compound, symmetry, method, result
Na2CoTeO6, "Cc, #9", r2SCAN+U, size of the spin moment per cobalt atom with spin-orbit interaction included 0.96 μB
TaNbCo2, P21/m, DFT-r2SCAN, size of the spin moment per cobalt atom with spin-orbit interaction included 0.89 μB
Tl2PbRuF8, P2/m, DFT-r2SCAN, size of the spin moment per ruthenium atom with spin-orbit interaction included 1.12 μB
W2Co3Pt4, C2/m, DFT-r2SCAN, size of the spin moment per tungsten atom with spin-orbit interaction included 0.19 μB; net spin magnetic moment including spin–orbit interaction 0.31 μB per formula unit
Na2AlOsO6, "Fm-3m, #225", DFT-r2SCAN, size of the spin moment per osmium atom with spin-orbit interaction included 0.00 μB
CdPa2NpO8, "I-4m2, #119", DFT-r2SCAN, size of the spin moment per neptunium atom with spin-orbit interaction included 2.51 μB
Pu(OH)2Br, "P21/m, #11", r2SCAN+U, size of the spin moment per plutonium atom with spin-orbit interaction included 4.33 μB
Mg5MnI12, "C2/m, #12", r2SCAN+U+rVV10, size of the spin moment per manganese atom with spin-orbit interaction included 4.62 μB
CdMnSnS4, "Imma, #74", DFT-r2SCAN, size of the spin moment per manganese atom with spin-orbit interaction included 4.33 μB
LiBa3Re2O9, "P-3m1, #164", DFT-r2SCAN, size of the spin moment per rhenium atom with spin-orbit interaction included 0.33 μB
Rb2LaPaTe4, "P2/m, #10", r2SCAN+rVV10, size of the spin moment per protactinium atom with spin-orbit interaction included 1.41 μB
Rb2Pu2O7, "P21/c, #14", r2SCAN+U, size of the spin moment per plutonium atom with spin-orbit interaction included 1.60 μB
Pt2FeGa, "I4/mmm, #139", DFT-r2SCAN, size of the spin moment per platinum atom with spin-orbit interaction included 0.18 μB; size of the spin moment per iron atom with spin-orbit interaction included 3.23 μB; net spin magnetic moment including spin–orbit interaction 3.48 μB per formula unit
Eu5Bi3, "P63/mcm, #193", r2SCAN+rVV10, size of the spin moment per europium atom with spin-orbit interaction included 6.93 μB; net spin magnetic moment including spin–orbit interaction 35.97 μB per formula unit
Ta3W2Fe, "P4/mmm, #123", DFT-r2SCAN, size of the spin moment per iron atom with spin-orbit interaction included 1.75 μB
NaLi2NpS4, "I-4m2, #119", DFT-r2SCAN, size of the spin moment per neptunium atom with spin-orbit interaction included 2.18 μB
In2NpSbO8, Cmmm, DFT-r2SCAN, size of the spin moment per neptunium atom with spin-orbit interaction included 1.65 μB
CrPd3Au2, "Cmmm, #65", DFT-r2SCAN, size of the spin moment per chromium atom with spin-orbit interaction included 3.31 μB
VSb4O12, "P1, #1", r2SCAN+U, size of the spin moment per vanadium atom with spin-orbit interaction included 0.78 μB; net spin magnetic moment including spin–orbit interaction 1.00 μB per formula unit
TiTa3S6, P6322, DFT-r2SCAN, size of the spin moment per titanium atom with spin-orbit interaction included 0.81 μB; net spin magnetic moment including spin–orbit interaction 1.02 μB per formula unit
KOsH2Cl8, P-1, r2SCAN+rVV10, size of the spin moment per osmium atom with spin-orbit interaction included 1.54 μB
Mg2VAu8, C2/m, DFT-r2SCAN, size of the spin moment per vanadium atom with spin-orbit interaction included 2.37 μB
TlGeIrO6, "P-31c, #163", DFT-r2SCAN, size of the spin moment per iridium atom with spin-orbit interaction included 0.66 μB
Ce2WC2, "P42/mnm, #136", DFT-r2SCAN, size of the spin moment per cerium atom with spin-orbit interaction included 0.43 μB